{"compound": "MgCd3Te4", "space_group": "Pm-3m, No. 221", "method": "DFT (LDA)", "formation energy [eV/atom]": -0.39}
{"compound": "Au3Zn8", "space_group": "C2/m", "method": "PET-OMat-S (machine-learned potential)", "formation energy [eV/atom]": -0.16}
{"compound": "Ti4CO", "space_group": "I41md", "method": "DFT-PBEsol", "formation energy [eV/atom]": -1.36}
{"compound": "MoPt2SeS4Te", "space_group": "P1, No. 1", "method": "MS-B86bl", "remark": "doubtful: it includes the strain energy of another functional's geometry", "formation energy [eV/atom]": -0.22}